DFT results

Compound & Case & Theory & Remark & Result \\
\hline
polar orthorhombic (Pca21) Hf0.5Zr0.5O2 with Al on 6.25% of the cation sites and compensating vacancies on 1.56% of the O sites & (001) film at 0% biaxial strain, one quasi-random Hf15Zr15Al2O63 cell, uniform polarization reversal with oxygen crossing the cation planes, through Pbcm & r2SCAN+rVV10 & not checked against measurements & ferroelectric switching barrier 146.1 meV per formula unit; energy offset of the reversed-polarization state from the starting state, without dopant migration 12.6 meV per formula unit; spontaneous polarization P$_{s}$ (half the switched charge along c) 72.6 μC cm⁻² \\
wurtzite AlN with Y on 41.7% of the cation sites & stress-free, one quasi-random Al28Y20N48 cell, lowest unconstrained path found for polarization reversal in 48 formula units & HSE06 on r2SCAN+rVV10 geometries & not checked against measurements & ferroelectric switching barrier 28.0 meV per formula unit \\
wurtzite GaN alloyed with B at 8.33% of the cation sites & ε = +1% (biaxial), (0001) film, Ga$_{44}$B$_{4}$N$_{48}$ SQS supercell, collective wurtzite-to-wurtzite inversion via the layered-hexagonal geometry & DFT-r2SCAN & not checked against measurements & ferroelectric switching barrier 439.4 meV per formula unit; energy offset of the reversed-polarization state from the starting state, without dopant migration -0.1 meV per formula unit \\
wurtzite-structure Al$_{0.67}$Sc$_{0.33}$N containing 8.33 at.% magnesium and 8.33 at.% hafnium relative to total cations & zero pressure, single Al$_{24}$Sc$_{16}$Hf$_{4}$Mg$_{4}$N$_{48}$ SQS realization, lowest switching path found with all atoms free to move independently, 48 f.u. & r2SCAN+rVV10 & not checked against measurements & ferroelectric switching barrier 17.3 meV per formula unit \\
polar orthorhombic (Pca21) Hf0.5Zr0.5O2 with Pb on 9.38% of the cation sites and compensating vacancies on 4.69% of the O sites & stress-free, one quasi-random Zr15Hf14Pb3O61 cell, lowest unconstrained path found for polarization reversal in 32 formula units & DFT-PBEsol & not checked against measurements & ferroelectric switching barrier 41.0 meV per formula unit \\
vacancy-compensated Mg-doped Pca2₁ Hf$_{0.5}$Zr$_{0.5}$O$_{2}$, Mg on 3.12% of cation sites and vacancies on 1.56% of O sites & (001) film, 0% biaxial strain, Zr$_{16}$Hf$_{15}$MgO$_{63}$ SQS cell, homogeneous polarization switching via Pbcm with O crossing the cation planes & DFT-r2SCAN & not checked against measurements & ferroelectric switching barrier 157.2 meV per formula unit; energy offset of the reversed-polarization state from the starting state, without dopant migration 0.6 meV per formula unit; spontaneous polarization P$_{s}$ (half the switched charge along c) 67.5 μC cm⁻² \\
polar orthorhombic (Pca21) Hf$_{0.5}$Zr$_{0.5}$O$_{2}$ with Ge on 6.25% of the cation sites & (111) film, 0% biaxial strain, Hf$_{15}$Zr$_{15}$Ge$_{2}$O$_{64}$ SQS cell, homogeneous polarization switching via Pbcm with O crossing the cation planes & DFT (LDA) & not checked against measurements & ferroelectric switching barrier 156.3 meV per formula unit; energy offset of the reversed-polarization state from the starting state, without dopant migration 1.1 meV per formula unit; spontaneous polarization P$_{s}$ (half the switched charge along c) 75.1 μC cm⁻² \\
polar o-ZrO$_{2}$ co-doped with cation-site Ga (3.12%) and anion-site F (1.56%) & stress-free, single Zr$_{31}$GaO$_{63}$F special quasirandom structure, collective polarization reversal through the Pbcm intermediate with oxygen crossing the cation planes & DFT-r2SCAN & not checked against measurements & ferroelectric switching barrier 135.2 meV per formula unit; energy offset of the reversed-polarization state from the starting state, without dopant migration 0.1 meV per formula unit; spontaneous polarization P$_{s}$ (half the switched charge along c) 69.9 μC cm⁻² \\
Na-substituted wurtzite Zn$_{0.67}$Mg$_{0.33}$O, 4.17% on cation sites, with 2.08% of O sites vacant to compensate & zero stress, single Zn$_{30}$Mg$_{16}$Na$_{2}$O$_{47}$ SQS, homogeneous polarization switching via the nonpolar h-BN-like phase & HSE06 on r2SCAN+rVV10 geometries & not checked against measurements & ferroelectric switching barrier 57.3 meV per formula unit \\
Pca2₁ ZrO$_{2}$ with Ga on 3.12% and Nb on 3.12% of the cation sites & zero pressure, single Zr$_{30}$GaNbO$_{64}$ SQS realization, lowest switching path found with all atoms free to move independently, 32 f.u. & r2SCAN+rVV10 & not checked against measurements & ferroelectric switching barrier 21.2 meV per formula unit \\
vacancy-compensated Mg-doped Pca2₁ HfO$_{2}$, Mg on 3.12% of cation sites and vacancies on 1.56% of O sites & uniform switching with polar-spacer interchange, (001) film, ε$_{biax}$ = +1%, one quasirandom Hf$_{31}$MgO$_{63}$ cell & DFT (LDA) & not checked against measurements & ferroelectric switching barrier 45.1 meV per formula unit; energy offset of the reversed-polarization state from the starting state, without dopant migration 16.8 meV per formula unit; spontaneous polarization P$_{s}$ (half the switched charge along c) 51.1 μC cm⁻² \\
vacancy-compensated Ga-doped Pca2₁ Hf$_{0.5}$Zr$_{0.5}$O$_{2}$, Ga on 6.25% of cation sites and vacancies on 1.56% of O sites & film orientation (111), 0% biaxial strain, single quasi-random Hf$_{15}$Zr$_{15}$Ga$_{2}$O$_{63}$ supercell, lowest unconstrained path located for switching 32 formula units & DFT (LDA) & not checked against measurements & ferroelectric switching barrier 30.6 meV per formula unit \\